Simulation summary

- Zr2TiPdTe8, 2D form: DFT (LDA) (remark: doubtful) electron work function 5.01 eV
- Y3NiGa3Si2(10-10) surface (P-62m, no. 189), 17.6-Å-thick slab: MS-B86bl electron work function 2.86 eV
- Hf3SSe2Te3, point defect Se(S)^{0} in a sheet, 36 atoms/cell: DFT (LDA) electron work function 5.02 eV
- Pt4NiAg (P4/mmm), (101) surface, 8.0 Å film: DFT-PBEsol electron work function 5.21 eV
- MoRu4Al3(100) surface (I4/mmm, no. 139), 10.6-Å-thick slab: DFT-PBEsol electron work function 4.94 eV
- TaRh2Zn(100) surface (I4/mmm, no. 139), 4.1-Å-thick slab: HISS+SOC electron work function 4.63 eV
- FeCoNi (P4/mmm), (110) surface, 3.5 Å film: DFT-PBEsol electron work function 4.80 eV
- φ-AgIn2(100) surface, 6.8-Å-thick slab: DFT-r2SCAN electron work function 4.15 eV
- CoGa2Al6(10-10) surface (P-62m, no. 189), 5.9-Å-thick slab: HSE03 (remark: doubtful) electron work function 4.38 eV
- Zr3PtNi2Zn3(10-10) surface (P-62m, no. 189), 12.0-Å-thick slab: HISS electron work function 3.83 eV
- SrLa4Se5 (I4/mmm), (100) surface, 8.5 Å film: vdW-DF3-opt1 electron work function 2.71 eV
- Ba4SnP(101) surface (P4/mmm, no. 123), 9.1-Å-thick slab: r2SCAN+SOC electron work function 1.63 eV
- Y2Ni2Sn, (010)-oriented slab, ~11 Å thick: rMS-RPBEl electron work function 3.67 eV
- CaPdPtGe2(100) surface (P4/nmm, no. 129), 4.3-Å-thick slab: DFT (LDA) electron work function 3.86 eV
- Mg4Sc3Ag(110) surface (P4/mmm, no. 123), 4.9-Å-thick slab: DFT-r2SCAN electron work function 3.68 eV
- Rb2OsF6(111) surface (Fm-3m, no. 225), 14.9-Å-thick slab: DFT-PBEsol electron work function 3.83 eV
- La2Pd6Zn(0001) surface (P-3m1, no. 164), 11.7-Å-thick slab: r2SCAN+SOC electron work function 4.43 eV
- CsCl-type LaTl(110) surface, 8.3-Å-thick slab: DFT-HSE06 electron work function 3.31 eV
- AgAl3(010) surface (Pmmn, no. 59), 8.0-Å-thick slab: DFT-r2SCAN electron work function 4.43 eV
- Mn4Co3Ni(100) surface (I4/mmm, no. 139), 4.0-Å-thick slab: r2SCAN+rVV10 electron work function 4.47 eV
- SrCaAuAl (Amm2), (110) surface, 6.2 Å film: DFT-r2SCAN electron work function 3.09 eV
- LaNb2Al4 (I4/mmm), (100) surface, 14.0 Å film: DFT-HSE06 electron work function 4.29 eV
- Zr4NbZn5(110) surface (P4/mmm, no. 123), 9.5-Å-thick slab: HSEsol electron work function 4.21 eV
- RhPt3(111) surface (Pm-3m, no. 221), 9.0-Å-thick slab: DFT-HSE06 electron work function 5.68 eV